Simulation summary

## reaction Rh(hfac)* + H* → Rh* + Hhfac* on Rh(211), Hhfac: hexafluoroacetylacetone (enol), hfac: hexafluoroacetylacetonate
rev-vdW-DF2 results
remark: the saddle is only one stage's, and another may be higher; DFT didn't follow the whole path
length of the breaking Rh-O bond in the transition state: 2.07 angstrom
O–H distance in the transition state, forming bond: 1.41 angstrom
imaginary frequency of the transition state (magnitude, rigid slab): 996 cm^-1
transition-state net Bader charge of the adsorbate: -0.50 e
zero-point energy correction to the forward activation energy: -0.08 eV